{"formula": "Si₀.₅Ge₀.₅(100)-(2×1) with one H per dimer atom", "case": "etch step (*Si)SiF3 + HF(g) + H2O(g) → *SiH + H2O(g) + SiF4(g) (HF breaking the last Si-Si back bond, with H2O as the proton's relay; once the site has reacted with 2 HF), initial bond lengths of one Si at the site: Si–F 1.58, 1.59 and 1.59 Å, Si–Si 2.33 Å, 1.22 nm² surface cell", "xc": "transition-state theory on rev-vdW-DF2//r2SCAN+rVV10", "remark": "r2SCAN+rVV10 missed its lab check on barriers; one random arrangement of the alloy", "log10 of the rate constant of crossing the barrier in s⁻¹ (from the adsorbed state, 25 °C)": -10.0, "log10 of the rate constant of crossing the barrier in s⁻¹ (from the adsorbed state, 250 °C)": -1.5, "log10 of the rate constant of crossing the barrier in s⁻¹ (from the adsorbed state, 600 °C)": 3.0}
{"formula": "otherwise hydrogen-covered silicon (001)-(2×1) surface with SB steps in the rebonded configuration", "case": "reaction GeH3SiH3(g) → GeH3* + SiH3* (dissociative adsorption) at two neighbouring rebonded atoms at a step's foot (bare Si and bare Si), 4.73 nm² supercell", "xc": "transition-state theory on r2SCAN+rVV10", "remark": "this method missed its lab check on barriers", "log10 of the rate constant of crossing the barrier in s⁻¹ (from the adsorbed state, 800 °C)": 11.3, "log10 of the rate constant of crossing the barrier in s⁻¹ (from the adsorbed state, 1000 °C)": 11.5}
{"formula": "hydroxylated α-cristobalite SiO₂(101) with 4.9 single silanols per nm²", "case": "reaction O-SiCl3* + H2O + H2O → O-SiCl2(OH)* + HCl + H2O (co-reactant's ligand exchange; following O-H* + SiCl4 → O-SiCl3* + HCl; the grafted Si is bonded to one O of the surface), 1.63 nm² supercell", "xc": "transition-state theory on HSE06-D3(BJ)//r2SCAN+rVV10", "remark": "r2SCAN+rVV10 missed its lab check on barriers; a higher saddle may lie on the way; the products lie above the transition state", "log10 of the rate constant of crossing the barrier in s⁻¹ (from the adsorbed state, 100 °C)": 3.8, "log10 of the rate constant of crossing the barrier in s⁻¹ (from the adsorbed state, 200 °C)": 5.4, "log10 of the rate constant of crossing the barrier in s⁻¹ (from the adsorbed state, 300 °C)": 6.5, "log10 of the rate constant of crossing the barrier in s⁻¹ (from the adsorbed state, 400 °C)": 7.2}